Relaxed structures from a DFT study of an O vacancy near the interface of nitrided SiO2 on the polar faces of 4H-SiC

They can include metastable forms and reference structures, such as a clean host or a free molecule. Learned potentials proposed many of the starting structures, and made any amorphous part.

A reaction's end (C83H6N14O61Si122), relaxed in r2SCAN:
286
Lattice="11.0972 0 0 -0.4268 11.089 0 -0.4669 -0.38 26.8402" pbc="T T T"
C 7.994 0.714 0.564
C 2.037 2.071 0.739
C 3.295 7.3 0.718
C 0.216 7.96 0.712
C 10.138 2.952 0.821
C 6.348 6.527 0.779
N 5.015 1.389 0.948
C 1.225 5.07 0.887
N 8.385 8.798 0.911
N 5.415 9.577 0.89
N 10.554 10.982 0.921
N 7.105 3.619 0.995
N 4.204 4.296 0.996
N 9.26 5.835 1.029
N 2.46 10.261 0.965
Si 9.739 1.147 1.331
Si 5.037 7.864 1.306
Si 10.056 9.3 1.322
Si 7.114 10.019 1.278
Si 1.587 0.335 1.386
Si 6.691 1.914 1.376
Si 3.768 2.6 1.388
Si 8.059 7.087 1.427
Si 2.004 8.562 1.357
Si 4.15 10.769 1.387
Si 0.773 3.344 1.45
Si 8.787 4.147 1.457
Si 5.852 4.788 1.461
Si 2.954 5.526 1.451
Si -0.148 6.261 1.492
C 9.695 1.144 3.236
C 5.005 7.784 3.222
C 10.137 9.25 3.235
C 7.141 10.04 3.209
C 1.59 0.389 3.274
C 6.722 1.867 3.267
C 3.724 2.602 3.283
C 0.757 3.345 3.316
C 8.843 4.099 3.323
C 5.868 4.839 3.326
C 2.894 5.575 3.318
C -0.108 6.298 3.342
C 7.991 7.068 3.302
C 2.004 8.508 3.253
C 4.154 10.744 3.274
Si 6.289 0.151 3.903
Si 3.299 0.88 3.916
Si 0.312 1.615 3.909
Si 8.419 2.363 3.914
Si 5.439 3.1 3.924
Si 2.465 3.839 3.937
Si 10.559 4.572 3.947
Si 7.569 5.339 3.947
Si 4.595 6.073 3.93
Si 1.603 6.797 3.933
Si 9.702 7.549 3.93
Si 6.712 8.308 3.885
Si 3.722 9.016 3.888
Si 0.734 9.749 3.899
Si 8.849 10.498 3.871
C 6.29 0.147 5.805
C 3.304 0.883 5.81
C 0.314 1.617 5.801
C 8.426 2.361 5.807
C 5.446 3.103 5.812
C 2.461 3.844 5.821
C 10.563 4.579 5.826
C 7.572 5.335 5.827
C 4.594 6.073 5.817
C 1.601 6.8 5.823
C 9.702 7.547 5.817
C 6.71 8.292 5.794
C 3.725 9.013 5.796
C 0.741 9.746 5.797
C 8.85 10.49 5.778
Si 1.596 0.38 6.423
Si 9.704 1.12 6.419
Si 6.722 1.869 6.44
Si 3.741 2.61 6.434
Si 0.75 3.345 6.433
Si 8.848 4.094 6.431
Si 5.867 4.834 6.445
Si 2.89 5.573 6.439
Si -0.115 6.314 6.436
Si 7.994 7.06 6.444
Si 5.009 7.794 6.441
Si 2.022 8.523 6.445
Si 10.132 9.268 6.436
Si 7.143 10.008 6.43
Si 4.156 10.738 6.435
C 1.601 0.375 8.304
C 9.707 1.115 8.299
C 6.723 1.872 8.331
C 3.748 2.614 8.312
C 0.751 3.347 8.315
C 8.844 4.099 8.303
C 5.865 4.832 8.334
C 2.894 5.573 8.318
C -0.118 6.319 8.315
C 7.998 7.054 8.338
C 5.01 7.789 8.334
C 2.022 8.522 8.344
C 10.135 9.271 8.331
C 7.145 10.004 8.325
C 4.156 10.735 8.332
Si 2.051 2.09 8.912
Si 10.107 2.849 8.895
Si 1.18 5.106 8.915
Si -0.1 -0.095 8.961
Si 8.004 0.639 8.961
Si 5.012 1.375 8.96
Si 7.149 3.604 8.961
Si 4.162 4.337 8.97
Si 9.283 5.812 8.964
Si 6.289 6.558 8.97
Si 3.306 7.291 8.98
Si 0.308 8.033 8.977
Si 8.429 8.782 8.968
Si 5.439 9.507 8.973
Si 2.448 10.245 8.979
C 10.101 2.848 10.745
C 5.007 1.374 10.85
C 2.062 2.081 10.776
C 1.183 5.117 10.778
C -0.091 -0.085 10.868
C 8.008 0.644 10.858
C 7.156 3.61 10.855
C 4.166 4.339 10.88
C 9.287 5.804 10.871
C 6.294 6.557 10.867
C 3.3 7.284 10.888
C 0.298 8.029 10.887
C 8.435 8.788 10.864
C 5.438 9.497 10.876
C 2.445 10.239 10.892
Si 0.746 3.345 11.177
Si 1.611 0.404 11.526
Si 9.726 1.161 11.473
Si 6.715 1.885 11.46
Si 3.726 2.609 11.485
Si 8.879 4.062 11.491
Si 5.885 4.833 11.505
Si 2.866 5.554 11.511
Si -0.105 6.287 11.513
Si 8.008 7.056 11.471
Si 5.008 7.766 11.522
Si 2.004 8.506 11.516
Si 10.137 9.294 11.508
Si 7.146 10.013 11.494
Si 4.163 10.737 11.494
C 0.75 3.342 12.904
C 6.674 1.892 13.303
C 8.017 7.065 13.339
C 9.755 1.186 13.366
C 3.709 2.624 13.397
C 8.912 4.038 13.432
C 5.923 4.844 13.42
C 2.848 5.519 13.449
C 4.992 7.737 13.445
C 1.989 8.494 13.405
C 10.137 9.323 13.421
C 7.145 10.026 13.383
C 4.162 10.718 13.386
C 1.623 0.425 13.524
C -0.111 6.264 13.47
Si 0.391 1.842 13.908
Si 2.246 3.754 13.896
Si -0.357 4.401 13.924
Si 6.285 0.181 13.988
Si 3.369 0.898 14.041
Si 8.363 2.306 14.042
Si 5.445 3.136 14.012
Si 7.678 5.336 13.965
Si 9.694 7.596 13.984
Si 6.722 8.283 14.009
Si 3.707 8.995 13.963
Si 8.84 10.58 13.996
Si 4.575 5.979 14.079
Si 1.585 6.741 14.107
Si 0.741 9.753 14.1
C 0.821 3.338 15.214
H 6.728 8.266 15.49
O 7.949 5.464 15.591
O 3.507 8.939 15.59
O 8.653 10.849 15.625
N 6.389 0.483 15.692
O 3.687 0.989 15.662
O 4.564 5.699 15.723
N 9.517 7.795 15.7
N 5.431 3.127 15.783
N 1.633 6.797 15.892
N 0.76 9.439 15.855
Si 8.111 1.043 16.142
Si 5.129 1.466 16.315
H 10.24 2.633 16.264
H 0.904 3.346 16.305
Si 2.151 8.436 16.324
Si 8.977 6.357 16.47
Si -0.605 8.793 16.725
Si 5.022 4.51 16.753
O 10.339 5.455 16.752
N 9.651 2.15 16.938
Si 0.61 6.267 17.207
H 9.216 2.876 17.501
H 10.279 1.64 17.564
O 7.693 0.958 17.731
O 3.908 3.944 17.836
O 6.125 5.183 17.755
O 8.205 6.812 17.787
O 0.029 7.693 17.755
O 4.907 1.532 17.931
O 2.601 8.398 17.857
O 9.781 9.705 17.856
O 1.149 5.659 18.637
Si 6.853 6.383 18.555
Si 3.98 2.595 18.749
O 5.912 7.692 18.717
O 0.239 0.683 18.866
O 2.489 1.988 18.936
Si 7.522 0.431 19.22
Si 9.961 10.487 19.248
O 5.959 10.361 19.346
Si 2.44 8.851 19.383
O 2.014 10.413 19.358
Si 1.71 0.749 19.574
O 8.931 -0.182 19.703
Si 5.494 8.858 19.769
O 7.417 5.855 19.969
O 3.906 8.791 20.049
O 7.346 1.756 20.138
O 10.123 6.213 20.134
Si 0.664 6.379 20.053
O 1.389 7.851 20.121
O 4.565 2.807 20.235
O -0.451 9.859 20.608
O 8.889 3.889 20.83
Si 8.784 5.524 20.77
O 1.427 0.88 21.175
O 6.208 8.469 21.16
Si 7.865 2.723 21.335
O 1.177 5.658 21.416
Si 5.093 2.636 21.75
O 6.506 3.424 21.893
Si 0.189 10.719 21.858
O 7.653 10.41 22.141
O 5.432 1.102 22.177
O 8.576 6.099 22.255
O 8.59 1.855 22.499
Si 6.63 9.222 22.509
O 10.528 0.145 22.802
O 3.955 3.138 22.765
O 1.234 9.931 22.815
Si 8.955 0.358 23.006
Si 1.283 5.793 23.021
O 5.36 9.85 23.279
O 7.354 8.162 23.445
Si 7.73 6.607 23.515
O 2.348 6.926 23.459
Si 5.285 0.264 23.556
O 1.811 4.384 23.583
O 6.392 5.713 23.688
O -0.105 6.153 23.754
O 3.719 0.222 23.871
Si 3.172 3.678 24.061
Si 2.029 10.368 24.17
O 8.589 0.025 24.564
O 4.589 7.334 24.707
O 6.124 0.908 24.807
O 4.191 4.697 24.795
Si 5.292 5.876 24.85
O 8.63 6.542 24.836
Si 2.99 7.532 24.806
O 2.56 9.065 24.937
O 1.51 0.143 25.146
O 2.653 2.542 25.089
Si 10.124 6.066 25.12
O -0.047 2.171 25.231
O 8.279 2.379 25.366
Si 7.593 0.885 25.531
O 9.99 4.481 25.479
Si 1.429 1.663 25.705
Si 9.742 2.924 25.844
O 2.532 6.714 26.14
O -0.286 7.159 26.141
O 6.127 5.875 26.227
H 0.802 4.697 26.637

A reaction's end (C83H6N14O61Si122), relaxed in r2SCAN:
286
Lattice="11.0972 0 0 -0.4268 11.089 0 -0.4669 -0.38 26.8402" pbc="T T T"
C 7.975 0.696 0.538
C 2.017 2.055 0.711
C 3.276 7.288 0.698
C 0.199 7.944 0.693
C 10.118 2.937 0.796
C 6.331 6.513 0.758
N 4.995 1.371 0.926
C 1.203 5.054 0.864
N 8.365 8.78 0.892
N 5.395 9.56 0.87
N 2.439 10.243 0.942
N 10.533 10.965 0.898
N 7.084 3.602 0.973
N 4.183 4.279 0.974
N 9.239 5.819 1.012
Si 9.717 1.13 1.306
Si 5.017 7.848 1.286
Si 1.983 8.546 1.34
Si 10.036 9.283 1.3
Si 7.094 10.002 1.256
Si 1.567 0.319 1.359
Si 6.671 1.896 1.351
Si 3.747 2.583 1.364
Si 0.753 3.327 1.425
Si 8.766 4.13 1.435
Si 5.832 4.772 1.437
Si 2.934 5.511 1.426
Si 8.038 7.071 1.41
Si 4.129 10.752 1.364
Si -0.169 6.244 1.471
C 9.673 1.126 3.213
C 6.7 1.848 3.244
C 4.984 7.765 3.203
C 1.982 8.49 3.236
C 10.116 9.232 3.215
C 7.119 10.021 3.188
C 1.568 0.371 3.251
C 3.703 2.584 3.261
C 0.735 3.326 3.293
C 8.821 4.08 3.303
C 5.846 4.821 3.304
C 2.872 5.557 3.296
C -0.129 6.279 3.322
C 7.97 7.049 3.285
C 4.132 10.725 3.253
Si 8.827 10.479 3.849
Si 6.267 0.132 3.881
Si 3.277 0.862 3.894
Si 0.289 1.597 3.886
Si 8.397 2.344 3.892
Si 5.417 3.081 3.901
Si 2.443 3.821 3.915
Si 10.537 4.553 3.926
Si 7.547 5.32 3.926
Si 4.573 6.054 3.909
Si 1.581 6.778 3.913
Si 9.68 7.53 3.911
Si 6.69 8.289 3.865
Si 3.7 8.998 3.868
Si 0.712 9.732 3.878
C 6.266 0.127 5.785
C 3.28 0.863 5.79
C 0.29 1.597 5.78
C 8.402 2.34 5.787
C 5.423 3.083 5.792
C 2.437 3.824 5.8
C 10.539 4.558 5.807
C 7.548 5.313 5.808
C 4.57 6.052 5.798
C 1.577 6.779 5.804
C 9.679 7.526 5.799
C 6.686 8.271 5.776
C 3.701 8.993 5.777
C 0.717 9.726 5.777
C 8.826 10.47 5.758
Si 1.571 0.36 6.401
Si 9.68 1.099 6.398
Si 6.697 1.849 6.42
Si 3.717 2.59 6.414
Si 0.725 3.324 6.413
Si 8.824 4.072 6.412
Si 5.842 4.812 6.426
Si 2.866 5.552 6.42
Si -0.138 6.292 6.417
Si 7.97 7.038 6.424
Si 4.985 7.773 6.421
Si 1.998 8.502 6.425
Si 10.108 9.248 6.415
Si 7.119 9.988 6.409
Si 4.132 10.718 6.415
C 1.574 0.354 8.284
C 9.68 1.093 8.28
C 6.697 1.85 8.312
C 3.723 2.592 8.294
C 0.726 3.324 8.296
C 8.818 4.075 8.287
C 5.84 4.808 8.317
C 2.868 5.55 8.3
C -0.144 6.294 8.297
C 7.973 7.03 8.321
C 4.984 7.765 8.315
C 1.996 8.499 8.325
C 10.11 9.248 8.311
C 7.118 9.982 8.306
C 4.13 10.715 8.313
Si -0.126 -0.117 8.941
Si 7.978 0.616 8.941
Si 4.987 1.354 8.943
Si 2.025 2.068 8.894
Si 10.083 2.825 8.878
Si 7.124 3.58 8.945
Si 1.155 5.082 8.899
Si 9.258 5.787 8.948
Si 8.403 8.758 8.946
Si 4.135 4.315 8.954
Si 6.263 6.534 8.951
Si 3.279 7.267 8.961
Si 0.282 8.008 8.957
Si 5.411 9.483 8.951
Si 2.42 10.223 8.956
C 10.076 2.821 10.73
C -0.119 -0.11 10.848
C 7.98 0.619 10.841
C 4.983 1.353 10.838
C 2.035 2.057 10.758
C 7.13 3.582 10.843
C 1.157 5.091 10.763
C 6.266 6.532 10.848
C 8.405 8.761 10.842
C 4.139 4.316 10.865
C 9.261 5.775 10.86
C 3.27 7.258 10.871
C 0.27 8.001 10.867
C 5.405 9.472 10.853
C 2.413 10.216 10.868
Si 0.721 3.32 11.166
Si 1.581 0.382 11.508
Si 9.698 1.133 11.455
Si 6.692 1.859 11.452
Si 3.697 2.588 11.471
Si 8.853 4.031 11.477
Si 5.858 4.809 11.489
Si 2.837 5.528 11.5
Si -0.128 6.259 11.503
Si 7.98 7.029 11.451
Si 4.977 7.74 11.502
Si 1.974 8.483 11.495
Si 10.108 9.266 11.481
Si 7.112 9.984 11.466
Si 4.129 10.714 11.466
C 0.721 3.313 12.893
C 6.658 1.861 13.312
C 7.99 7.036 13.318
C 9.724 1.149 13.352
C 3.68 2.601 13.384
C 8.887 4.001 13.424
C 5.899 4.819 13.404
C 2.818 5.492 13.443
C 4.959 7.713 13.427
C 1.957 8.475 13.381
C 10.104 9.293 13.389
C 7.104 9.994 13.356
C 4.12 10.698 13.355
C 1.587 0.404 13.501
C -0.132 6.235 13.463
Si 6.233 0.141 13.946
Si 0.354 1.818 13.911
Si 2.206 3.723 13.9
Si -0.383 4.363 13.927
Si 7.657 5.307 13.949
Si 3.672 8.975 13.937
Si 3.328 0.878 14.021
Si 8.369 2.274 14.049
Si 5.417 3.114 13.996
Si 9.67 7.566 13.961
Si 6.692 8.249 13.988
Si 8.806 10.537 13.955
Si 4.548 5.953 14.063
Si 1.566 6.729 14.099
Si 0.703 9.735 14.074
C 0.741 3.283 15.212
H 6.702 8.24 15.469
O 3.64 0.977 15.647
O 7.956 5.43 15.568
O 3.473 8.971 15.562
O 8.575 10.778 15.589
N 6.297 0.414 15.681
O 4.561 5.681 15.706
N 9.495 7.763 15.672
N 5.413 3.104 15.765
N 0.704 9.441 15.825
N 1.654 6.824 15.881
Si 7.943 0.891 16.054
Si 5.068 1.463 16.303
H 0.756 3.27 16.301
Si 2.118 8.482 16.306
Si 9.012 6.301 16.431
Si 5.034 4.504 16.741
O 10.407 5.449 16.681
Si 10.447 8.773 16.704
Si 0.64 6.284 17.19
O 7.909 1.073 17.647
O 6.135 5.19 17.729
O 0.031 7.699 17.734
O 3.925 3.94 17.824
O 8.309 6.7 17.793
O 2.551 8.54 17.836
O 9.664 9.635 17.833
O 4.919 1.525 17.922
H -0.342 2.39 17.968
H 10.181 3.897 18.125
N 10.168 2.977 18.545
Si 6.92 6.357 18.526
O 1.181 5.69 18.622
O 6.076 7.737 18.61
O 0.473 0.457 18.657
Si 4.011 2.606 18.755
O 2.534 1.993 18.965
Si 7.686 0.548 19.162
O 6.166 10.407 19.233
Si 10.035 10.469 19.164
H -0.448 3.064 19.433
Si 2.556 8.876 19.4
Si 1.79 0.712 19.565
O 2.238 10.448 19.583
O 9.104 0.011 19.693
Si 5.661 8.904 19.658
O 4.074 8.761 19.917
O 7.437 5.843 19.962
Si 0.709 6.413 20.042
O 7.392 1.836 20.096
O 10.163 6.263 20.129
O 1.508 7.852 20.119
O 4.621 2.854 20.219
O -0.42 9.812 20.542
Si 8.815 5.593 20.781
O 8.937 3.977 20.965
O 1.301 0.922 21.109
O 6.328 8.493 21.069
Si 7.914 2.768 21.33
O 1.196 5.662 21.398
Si 5.128 2.658 21.738
Si 0.168 10.701 21.796
O 6.54 3.433 21.908
O 5.444 1.115 22.134
O 7.624 10.459 22.098
O 8.583 6.265 22.221
Si 6.627 9.248 22.449
O 8.633 1.868 22.477
O 1.255 9.954 22.745
O 10.516 0.071 22.777
O 3.976 3.141 22.75
Si 8.959 0.363 22.976
Si 1.286 5.788 23.004
O 5.304 9.839 23.159
O 2.341 6.928 23.445
Si 5.274 0.256 23.494
Si 7.722 6.68 23.5
O 7.31 8.227 23.461
O 1.822 4.38 23.559
O 6.399 5.756 23.662
O -0.108 6.13 23.735
O 3.712 0.242 23.827
Si 3.184 3.678 24.041
Si 2.023 10.383 24.116
O 8.597 0.02 24.537
O 4.579 7.345 24.702
O 6.122 0.859 24.761
O 4.2 4.704 24.772
Si 5.294 5.89 24.825
O 8.63 6.583 24.814
Si 2.98 7.546 24.787
O 2.551 9.081 24.892
O 1.5 0.152 25.095
O 2.651 2.548 25.074
Si 10.109 6.062 25.094
O -0.058 2.182 25.207
O 8.256 2.364 25.345
Si 7.584 0.862 25.497
O 9.943 4.48 25.456
Si 1.419 1.665 25.672
Si 9.718 2.917 25.817
O 2.513 6.728 26.118
O -0.291 7.141 26.125
O 6.126 5.876 26.206
H 0.777 4.682 26.613

A reaction's end (C83H6N14O61Si122), relaxed in r2SCAN:
286
Lattice="11.0972 0 0 -0.4268 11.089 0 -0.4669 -0.38 26.8402" pbc="T T T"
C 7.989 0.71 0.552
C 2.031 2.066 0.727
C 3.29 7.295 0.706
C 0.211 7.956 0.7
C 10.133 2.947 0.809
C 6.343 6.523 0.767
N 5.009 1.384 0.937
C 1.219 5.065 0.876
N 8.379 8.793 0.899
N 5.41 9.572 0.878
N 10.548 10.978 0.909
N 7.099 3.615 0.983
N 4.198 4.291 0.984
N 9.255 5.831 1.017
N 2.454 10.256 0.953
Si 9.733 1.142 1.319
Si 5.031 7.86 1.294
Si 1.998 8.558 1.345
Si 10.05 9.296 1.31
Si 7.108 10.014 1.266
Si 1.581 0.331 1.374
Si 6.685 1.909 1.364
Si 3.762 2.595 1.376
Si 0.768 3.339 1.438
Si 8.781 4.143 1.445
Si 5.846 4.784 1.449
Si 2.948 5.521 1.439
Si 8.053 7.083 1.415
Si 4.144 10.765 1.375
Si -0.154 6.257 1.48
C 9.689 1.14 3.224
C 4.999 7.779 3.211
C 1.998 8.503 3.242
C 10.131 9.245 3.223
C 7.135 10.035 3.197
C 1.584 0.384 3.262
C 6.716 1.862 3.255
C 3.719 2.598 3.271
C 0.751 3.34 3.304
C 8.837 4.095 3.311
C 5.862 4.834 3.314
C 2.888 5.57 3.306
C -0.114 6.294 3.33
C 7.986 7.063 3.29
C 4.148 10.739 3.262
Si 6.283 0.146 3.891
Si 3.293 0.875 3.904
Si 0.306 1.611 3.897
Si 8.413 2.359 3.902
Si 5.433 3.095 3.912
Si 2.459 3.835 3.926
Si 10.553 4.567 3.936
Si 7.563 5.335 3.935
Si 4.589 6.069 3.918
Si 1.597 6.793 3.921
Si 9.696 7.545 3.919
Si 6.706 8.304 3.873
Si 3.716 9.012 3.877
Si 0.728 9.745 3.887
Si 8.843 10.493 3.859
C 6.284 0.143 5.793
C 3.298 0.878 5.798
C 0.308 1.613 5.79
C 8.42 2.357 5.795
C 5.441 3.099 5.801
C 2.455 3.84 5.809
C 10.557 4.575 5.814
C 7.566 5.33 5.815
C 4.588 6.069 5.805
C 1.595 6.796 5.811
C 9.696 7.543 5.805
C 6.704 8.288 5.782
C 3.719 9.008 5.784
C 0.735 9.742 5.785
C 8.844 10.486 5.766
Si 1.59 0.376 6.411
Si 9.698 1.116 6.407
Si 6.716 1.865 6.429
Si 3.735 2.606 6.422
Si 0.744 3.34 6.421
Si 8.842 4.09 6.419
Si 5.861 4.829 6.433
Si 2.884 5.569 6.427
Si -0.121 6.309 6.425
Si 7.988 7.055 6.432
Si 5.003 7.79 6.429
Si 2.016 8.519 6.433
Si 10.126 9.264 6.424
Si 7.138 10.004 6.418
Si 4.15 10.733 6.423
C 1.595 0.371 8.292
C 9.701 1.111 8.287
C 6.717 1.868 8.319
C 3.742 2.609 8.3
C 0.745 3.343 8.303
C 8.838 4.094 8.291
C 5.859 4.828 8.322
C 2.888 5.569 8.307
C -0.124 6.314 8.303
C 7.992 7.05 8.326
C 5.004 7.784 8.322
C 2.016 8.517 8.332
C 10.129 9.266 8.319
C 7.139 10 8.314
C 4.151 10.731 8.32
Si -0.106 -0.099 8.95
Si 7.998 0.634 8.949
Si 5.006 1.37 8.948
Si 2.045 2.085 8.901
Si 10.101 2.845 8.883
Si 7.143 3.6 8.95
Si 1.174 5.101 8.904
Si 4.156 4.333 8.959
Si 9.277 5.807 8.952
Si 6.283 6.553 8.958
Si 3.3 7.287 8.968
Si 0.302 8.028 8.965
Si 8.424 8.778 8.957
Si 5.434 9.502 8.962
Si 2.442 10.241 8.967
C 10.095 2.844 10.733
C 8.002 0.64 10.847
C 5.001 1.37 10.838
C 2.056 2.076 10.764
C 7.15 3.605 10.844
C 1.177 5.113 10.766
C -0.097 -0.089 10.856
C 4.16 4.335 10.868
C 9.281 5.8 10.86
C 6.288 6.552 10.855
C 3.294 7.279 10.876
C 0.292 8.024 10.876
C 8.429 8.784 10.852
C 5.432 9.493 10.864
C 2.439 10.234 10.88
Si 0.741 3.341 11.165
Si 6.709 1.88 11.448
Si 1.605 0.399 11.514
Si 9.72 1.156 11.461
Si 3.72 2.605 11.473
Si 8.873 4.057 11.479
Si 5.879 4.829 11.493
Si 2.86 5.55 11.499
Si -0.11 6.283 11.501
Si 8.002 7.052 11.459
Si 5.002 7.761 11.51
Si 1.998 8.502 11.504
Si 10.131 9.289 11.496
Si 7.139 10.008 11.482
Si 4.157 10.732 11.483
C 0.744 3.337 12.892
C 6.668 1.887 13.292
C 8.011 7.061 13.327
C 9.749 1.181 13.354
C 3.703 2.62 13.385
C 8.906 4.034 13.421
C 5.917 4.839 13.408
C 2.842 5.515 13.437
C 4.986 7.733 13.433
C 1.984 8.489 13.393
C 10.131 9.319 13.409
C 7.139 10.021 13.372
C 4.156 10.714 13.374
C 1.617 0.421 13.512
C -0.117 6.259 13.458
Si 0.385 1.837 13.897
Si 2.24 3.749 13.884
Si -0.363 4.396 13.912
Si 6.279 0.176 13.977
Si 3.364 0.894 14.03
Si 8.357 2.302 14.031
Si 5.439 3.131 14.001
Si 7.672 5.332 13.953
Si 9.688 7.592 13.972
Si 6.716 8.279 13.997
Si 3.701 8.99 13.951
Si 8.834 10.575 13.985
Si 4.569 5.974 14.067
Si 1.578 6.736 14.095
Si 0.736 9.749 14.089
C 0.815 3.334 15.203
H 6.722 8.261 15.478
O 7.943 5.46 15.579
O 3.501 8.934 15.579
O 8.646 10.845 15.613
N 6.383 0.479 15.68
O 3.681 0.985 15.651
O 4.559 5.695 15.711
N 9.511 7.791 15.688
N 5.425 3.123 15.771
N 0.755 9.434 15.844
N 1.628 6.792 15.88
Si 8.104 1.039 16.131
Si 5.123 1.462 16.303
H 10.235 2.631 16.257
H 0.899 3.342 16.292
Si 2.146 8.431 16.312
Si 8.971 6.353 16.458
Si 5.017 4.506 16.742
O 10.333 5.45 16.74
Si -0.61 8.789 16.713
N 9.648 2.145 16.928
Si 0.604 6.262 17.195
H 10.278 1.628 17.547
H 9.217 2.866 17.5
O 7.688 0.955 17.719
O 6.12 5.178 17.742
O 0.024 7.688 17.743
O 3.902 3.94 17.825
O 8.2 6.808 17.776
O 2.596 8.39 17.845
O 9.777 9.701 17.845
O 4.901 1.528 17.92
Si 6.847 6.378 18.543
O 1.144 5.654 18.626
Si 3.974 2.591 18.738
O 5.906 7.687 18.705
O 0.233 0.679 18.856
O 2.483 1.983 18.924
Si 7.516 0.426 19.208
Si 9.955 10.482 19.237
O 2.007 10.407 19.343
O 5.953 10.357 19.332
Si 2.435 8.846 19.371
Si 1.705 0.744 19.562
O 8.925 -0.187 19.691
Si 5.489 8.853 19.756
O 7.411 5.85 19.958
Si 0.658 6.375 20.041
O 3.9 8.788 20.036
O 7.34 1.751 20.126
O 10.118 6.208 20.122
O 1.383 7.847 20.11
O 4.559 2.803 20.223
O -0.457 9.854 20.597
O 8.883 3.884 20.818
Si 8.778 5.519 20.758
O 6.203 8.466 21.146
O 1.424 0.873 21.163
Si 7.859 2.718 21.323
O 1.171 5.653 21.404
Si 5.087 2.632 21.738
Si 0.184 10.714 21.846
O 6.5 3.42 21.881
O 7.648 10.406 22.129
O 5.427 1.098 22.165
O 8.57 6.094 22.242
O 8.584 1.851 22.487
Si 6.625 9.217 22.496
O 10.523 0.143 22.79
O 3.95 3.133 22.753
O 1.227 9.925 22.804
Si 8.95 0.354 22.994
Si 1.278 5.788 23.009
O 5.354 9.845 23.266
O 2.342 6.921 23.447
O 7.348 8.157 23.432
Si 5.279 0.259 23.543
Si 7.725 6.602 23.502
O 1.806 4.379 23.571
O 6.387 5.708 23.676
O -0.111 6.148 23.742
O 3.713 0.216 23.858
Si 3.167 3.673 24.049
Si 2.023 10.363 24.159
O 8.584 0.02 24.553
O 4.583 7.329 24.695
O 6.118 0.902 24.794
O 4.186 4.692 24.784
Si 5.286 5.871 24.838
O 8.625 6.538 24.824
Si 2.985 7.527 24.794
O 2.555 9.06 24.925
O 1.505 0.139 25.134
O 2.648 2.537 25.077
Si 10.118 6.061 25.108
O -0.053 2.166 25.22
O 8.273 2.374 25.354
Si 7.588 0.88 25.519
O 9.984 4.476 25.467
Si 1.423 1.659 25.693
Si 9.736 2.919 25.832
O 2.527 6.71 26.128
O -0.292 7.154 26.129
O 6.121 5.871 26.215
H 0.796 4.692 26.625
